First-principles data

1. tetragonal Rh$_{4}$PtAl$_{5}$(110) surface [P4/mmm], 4.2 Å thick film: r2SCAN meta-GGA γ$_{surf}$ 2.0 J m-2
2. tetragonal Fr$_{5}$HF$_{4}$(100) surface [I4/m], 9.7 Å thick film: HSE06 hybrid DFT γ$_{surf}$ 0.1 J m-2
3. monoclinic Mn$_{2}$Fe(110) surface [C2/m], 11.7 Å thick film: MEAM (force field) γ$_{surf}$ 1.9 J m-2
4. trigonal Zr$_{4}$CSb$_{2}$As(11$\bar{2}$0) surface [P$\bar{3}$m1], 9.0 Å thick film: GGA-PBEsol γ$_{surf}$ 1.5 J m-2
5. tetragonal CoPt(001) surface [P4/nmm], 14.4 Å thick film: MEAM (force field) γ$_{surf}$ 2.2 J m-2
6. tetragonal Mg$_{4}$IrCu(110) surface [P4/mmm], 9.1 Å thick film: r²SCAN-L (remark: doubtful: it includes the strain energy of another functional's geometry) γ$_{surf}$ 1.2 J m-2
7. cubic SnPo(110) surface [F$\bar{4}$3m], 12.7 Å thick film: PET-MAD-S 1.6 (machine-learned potential) (remark: doubtful: the cells may differ in a second way, such as a distortion that only some of them made, so their differences needn't come from the stated change) γ$_{surf}$ 0.1 J m-2
8. SrPdIn4 [P21/m], (100) surface, 8.8 Å film: HSE06 hybrid DFT (remark: doubtful: it includes the strain energy of another functional's geometry) γ$_{surf}$ 0.8 J m-2
9. D022 VPt$_{3}$(100) surface, 5.8 Å thick film: GGA-PBEsol γ$_{surf}$ 2.7 J m-2
10. tetragonal Y$_{2}$AuSi$_{2}$(100) surface [P4/mbm], 10.2 Å thick film: HSE06 hybrid DFT (remark: doubtful: it includes the strain energy of another functional's geometry) γ$_{surf}$ 1.4 J m-2
11. cubic Rb$_{2}$LiAlH$_{6}$(110) surface [Fm$\bar{3}$m], 5.6 Å thick film: TM (remark: doubtful: it includes the strain energy of another functional's geometry) γ$_{surf}$ 0.5 J m-2
12. trigonal Y$_{3}$PTe$_{2}$(10$\bar{1}$0) surface [P$\bar{3}$m1], 3.6 Å thick film: GGA-PBEsol γ$_{surf}$ 1.1 J m-2
13. tetragonal Zr$_{3}$Pd$_{2}$In(110) surface [P4/mmm], 8.9 Å thick film: GGA-PBEsol γ$_{surf}$ 1.6 J m-2
14. Zr2Pd4ZnAl [P-3m1], (10-10) surface, 3.7 Å film: vdW-DF3-opt2 (remark: doubtful: it includes the strain energy of another functional's geometry) γ$_{surf}$ 2.2 J m-2
15. rhombohedral barium hexafluorosilicate(11$\bar{2}$0) surface [R$\bar{3}$m], 10.8 Å thick film: DFT-LDA (remark: doubtful: it includes the strain energy of another functional's geometry) γ$_{surf}$ 0.5 J m-2
16. tetragonal MgScHfFe(110) surface [P4mm], 10.8 Å thick film: HSE12+SOC (remark: doubtful: it includes the strain energy of another functional's geometry) γ$_{surf}$ 1.5 J m-2
17. tetragonal IrRh$_{3}$(100) surface [I4/mmm], 3.8 Å thick film: MS-B86bl (remark: doubtful: it includes the strain energy of another functional's geometry) γ$_{surf}$ 2.7 J m-2
18. tetragonal Fe$_{3}$Al$_{5}$(110) surface [P4/mmm], 8.3 Å thick film: GGA-PBEsol γ$_{surf}$ 2.1 J m-2
19. Rh2In2Sn [P-3m1], (10-10) surface, 11.5 Å film: r²SCAN+SOC (remark: doubtful: it includes the strain energy of another functional's geometry) γ$_{surf}$ 1.4 J m-2
20. tetragonal VRh$_{3}$Ga$_{2}$(110) surface [P4/mmm], 8.0 Å thick film: vdW-DF-C09 (remark: doubtful: it includes the strain energy of another functional's geometry) γ$_{surf}$ 2.1 J m-2
21. orthorhombic sodium iron trifluoride(100) surface [Pnma], 8.5 Å thick film: GGA-PBEsol γ$_{surf}$ 0.5 J m-2
22. FeNi2 [P-62m], (10-10) surface, 11.7 Å film: EAM (force field) γ$_{surf}$ 1.5 J m-2
23. monoclinic Ba$_{2}$ThCu$_{2}$S$_{5}$(010) surface [C2/m], 4.1 Å thick film: r²SCAN+SOC (remark: doubtful: it includes the strain energy of another functional's geometry) γ$_{surf}$ 0.6 J m-2
24. tetragonal MgZnO$_{2}$(100) surface [P4/nmm], 6.0 Å thick film: HSE06 hybrid DFT γ$_{surf}$ 1.9 J m-2